bare Ru(0001), bis(ethylcyclopentadienyl)ruthenium adsorbed on a full inhibitor layer of FC6H4NH2 (bound by FC6H4NH2 → C6H5NF* + ½ H2; 2.5 per nm²), less one molecule per cell,, 1.57 nm² cell / r2SCAN+rVV10 / nearest-neighbor distance from the molecule's H to surface Ru: 2.86 Å / h(Ru) of the precursor above the uppermost heavy atom of the unperturbed layer: 2.9 Å / Bader net charge of the adsorbate: 0.00 e
hydroxylated monoclinic HfO2(-111), with 2.3 terminal OH and 2.3 bridging OH per nm², reaction [C6H5N]H* + Ru(EtCp)2 → [C6H5N]Ru(EtCp)* + EtCpH (Ru(EtCp)2 = bis(ethylcyclopentadienyl)ruthenium) at a full inhibitor layer of aniline (bound by aniline + OH* → C6H6N* + H2O; 4.6 per nm²), 1.31 nm² cell, gas at 10 Pa / transition-state theory on ωB97M-V//r2SCAN+rVV10 (remark: not checked against measurements; from a constrained structure, not a true saddle; with estimated vibrations) / Arrhenius E$_{a}$ of the reaction from the adsorbed state at 250 °C: 10.75 eV / log10(k/s⁻¹) from the adsorbed state at 250 °C: -90.4 / log10 of the reactive sticking probability at 250 °C: -102.7
bare W(110), reaction SiH3(NSi2H6) → SiH3* + NSi2H6* at a full inhibitor layer of butanethiol (bound by BuSH → C4H9S* + ½ H2; 6.1 per nm²), less one molecule per cell,, 1.48 nm² cell, gas at 10 Pa / transition-state theory on rev-vdW-DF2//r2SCAN+rVV10 (remark: not checked against measurements; from a constrained structure, not a true saddle; its electronic state is in doubt; other bonds change too; the inhibitors move aside, over an unknown barrier; the reference layer relaxed to a lower form; the top may be a constrained point on the way into the layer; with estimated vibrations) / log10(k/s⁻¹) from the adsorbed state at 250 °C: 3.1
pristine TiN(100), reaction [CH3O]* + Mo(cht)(CO)3 → [CH3O]Mo(cht)(CO)2* + CO (Mo(cht)(CO)3 = tricarbonyl(cycloheptatriene)molybdenum) at a full inhibitor layer of trimethoxy(propyl)silane (bound by Si(nPr)(OMe)3 → SiC5H13O2* + CH3O*; 1.7 per nm²), 1.78 nm² cell, gas at 10 Pa / transition-state theory on optB88-vdW//r2SCAN+rVV10 (remark: not checked against measurements; a spectator ligand has slipped on or left its metal; an unconfirmed saddle; with estimated vibrations) / log10(k/s⁻¹) from the adsorbed state at 250 °C: -5.3
amorphous SiO2 with 4.1 OH per nm², reaction AlHMe2 → AlC2H6* + H* (AlHMe2 = hydridodimethylaluminium) at a full inhibitor layer of (dimethylamino)trimethylsilane (bound by SiMe3(NMe2) + H* → SiC3H9* + C2H7N; 2.8 per nm²), 1.45 nm² cell, gas at 10 Pa / transition-state theory on rev-vdW-DF2//r2SCAN+rVV10 (remark: not checked against measurements; one patch of a glass that a learned potential made; the slab has a lower form; with estimated vibrations) / Arrhenius E$_{a}$ of the reaction from the adsorbed state at 250 °C: 0.79 eV / log10(k/s⁻¹) from the adsorbed state at 250 °C: 5.3 / log10 of the backward rate constant (s⁻¹) at 250 °C: -8.4 / log10 of the reactive sticking probability at 250 °C: -9.6
pristine Mo(110), MoO2Cl2 adsorbed on a full inhibitor layer of benzoic acid (bound by PhCOOH → C7H5O2* + ½ H2; 2.0 per nm²), 1.54 nm² cell, gas at 10 Pa / transition-state theory on rev-vdW-DF2//r2SCAN+rVV10 (remark: not checked against measurements; with estimated vibrations) / lg θ$_{eq}$ for molecular adsorption at 400 °C, with no reactions considered: -0.4
bare Cu(111), reaction Ru(tmm)(CO)3 → Ru(tmm)(CO)2* + CO* (Ru(tmm)(CO)3 = tricarbonyl(trimethylenemethane)ruthenium) at a full inhibitor layer of methanesulfonic acid (bound by MeSO3H → CH3SO3* + ½ H2; 5.4 per nm²), less one molecule per cell,, 1.48 nm² cell, gas at 10 Pa / transition-state theory on rev-vdW-DF2//r2SCAN+rVV10 (remark: not checked against measurements; from a constrained structure, not a true saddle; the inhibitors move aside, over an unknown barrier; the reference layer relaxed to a lower form; with estimated vibrations) / log10(k/s⁻¹) from the adsorbed state at 250 °C: -8.6
amorphous MoO$_{3}$ with 4.1 × 10¹⁴ OH/cm² (model of Mo native oxide), reaction O-H* + Hf(NMe2)4 → O-Hf(NMe2)3* + HNMe2 (Hf(NMe2)4 = tetrakis(dimethylamido)hafnium) at a full inhibitor layer of bis(dimethylamino)dimethylsilane (bound by SiMe2(NMe2)2 + H* → SiC4H12N* + C2H7N; 2.0 per nm²), less one molecule per cell,, 1.46 nm² cell / rev-vdW-DF2//r2SCAN+rVV10 (remark: not checked against measurements; its electronic state is in doubt; one patch of a glass that a learned potential made) / energy change of reaction from isolated reactants to adsorbed products: -2.70 eV / energy of the separated products relative to the separated reactants: -1.72 eV
Si(110), with one H on each top Si atom, reaction Si3H8 → SiH(SiH3)2* + H* (opening one of the surface's Si-Si bonds), 1.25 nm² cell / rev-vdW-DF2//r2SCAN+rVV10 (remark: r2SCAN+rVV10 missed its lab check on barriers) / E$_{a}$ from the adsorbed state: 2.40 eV / apparent activation energy relative to the separated reactants: 2.04 eV
pristine Ir(111), tricarbonyl(trimethylenemethane)ruthenium adsorbed on a full inhibitor layer of (dimethylamino)trimethylsilane (bound by SiMe3(NMe2) → SiC5H14N* + ½ H2; 1.9 per nm²), 1.59 nm² cell / transition-state theory on optB88-vdW//r2SCAN+rVV10 (remark: not checked against measurements; it binds more strongly between the inhibitors; rates may be too high at low temperature; with estimated vibrations) / k$_{B}$ T² d ln k$_{des}$/dT for molecular desorption at 250 °C: 0.66 eV / base-10 logarithm of the rate constant for desorption of the intact molecule in s⁻¹ at 150 °C: 9.7 / base-10 logarithm of the rate constant for desorption of the intact molecule in s⁻¹ at 250 °C: 11.2 / base-10 logarithm of the rate constant for desorption of the intact molecule in s⁻¹ at 350 °C: 12.2
hydroxylated monoclinic ZrO2(-111), with 4.5 bridging OH per nm², carrying the product of O-H* + Ru(EtCp)(dmpd) → O-Ru(EtCp)* + Hdmpd, reaction Ru(EtCp)* + H2 → RuH(EtCp)* + H* (with that H on an atom that held the fragment), 1.33 nm² cell / rev-vdW-DF2//r2SCAN+rVV10 (remark: not checked against measurements; a barrierless path may exist; the reference surface relaxed to a lower form; the surface rearranged as it relaxed) / apparent activation energy relative to the separated reactants: 0.37 eV / max ΔE‡ from a minimum on the path: 0.62 eV
(0001)-oriented hexagonal La$_{2}$O$_{3}$ with a hydroxyl-terminated surface carrying 10.0 OH sites per nm², bis(ethylcyclopentadienyl)ruthenium adsorbed on a full inhibitor layer of aniline (bound by aniline + OH* → C6H6N* + H2O; 3.3 per nm²), 1.20 nm² cell / ωB97M-V//r2SCAN+rVV10 (remark: not checked against measurements; the slab has a lower form; the surface has many forms, and lower ones may exist) / molecular E$_{ads}$, negative for exothermic adsorption: -0.92 eV